{"formula": "amorphous silicon oxycarbide with 9% C and no H (modelled as Si42C10O64)", "case": "one NO molecule, at one cell's bottleneck, in a ring of 6 Si, 1 C and 5 O atoms, centred 1.6 Å from the nearest atom of the undisturbed glass, closest contact O to O 2.27 Å", "xc": "r2SCAN+rVV10", "remark": "not checked against measurements; the glass is a bond-switching model; the search can miss sites where the gas takes an electron or reacts", "permeation barrier (highest point on the lowest-barrier path through the glass, relative to the free gas) [eV]": 2.05, "diffusion barrier (highest point on the lowest-barrier path through the glass, relative to the lowest-energy site) [eV]": 2.43, "zero-point energy correction to the permeation barrier [eV]": 0.07}
{"formula": "porous organosilicate glass (SiCOH) with two methyl groups to three Si (modelled as Si27C18O45H54)", "case": "one NH3 molecule", "xc": "r2SCAN+rVV10", "remark": "not checked against measurements; the glass is a bond-switching model; in some cells what the saddle joins is unconfirmed, or one of the path's saddles is unconfirmed, so the barrier may be too low, or a lower path may be missing, or the top is approximate, as no saddle converged", "overall permeation barrier along the optimal minimum-energy path (MEP) through the glass, referenced to the isolated gas species (5-cell median) [eV]": -0.22, "permeation activation energy EP including zero-point energy (highest point of the easiest path across the glass, gas-phase reference, 5-cell median) [eV]": -0.19, "median diffusion barrier over 5 cells (highest point on the lowest-barrier path through the glass, relative to the lowest-energy site) [eV]": 0.19, "diffusion barrier including zero-point energy, from the lowest-energy site to the top of the easiest path through the glass (median over 5 cells) [eV]": 0.18}